Computed values

sulfur diffusion along the CSL heterointerface of Rh(111) and Ta-terminated TaN(0001) in the WC structure, matched at 16:13 surface cells, rotated by 13.9°, TaN strained by 1.5% and 1.5% / RPBE (remark: the same calculation in r2SCAN missed its lab check; an idealized interface; may depend on the cell's width) / energy of the S_Rh–V_Rh pair relative to the most stable S state there: 0.31 eV